Computed values

r2SCAN+rVV10 run on otherwise clean, 2×1-reconstructed (001) face of silicon with rebonded steps of type SB, reaction Br* + H* → HBr(g) (recombinative desorption) at two neighbouring rebonded atoms at a step's foot (Ge-Br and Ge-H), 4.73 nm² cell (remark: a structure isn't fully relaxed; the steps were kept buckled, though a level form with spins is lower in some methods) finished: ZPE contribution to the reaction energy, taken to the separated products = -0.08 eV
r2SCAN+rVV10 run on Si(100)-(2×1) slab fully H-capped at the dimers, one H per dimer atom, etch step (*Ge)2(*SiH)SiH + F2(g) → (*Ge)(*SiH)SiHF + *GeF (F2 breaking the Si-Ge back bond; Ge in place of two of the site's Si neighbours), 1.18 nm² cell finished: change in zero-point energy from the separated reactants to the product = 0.06 eV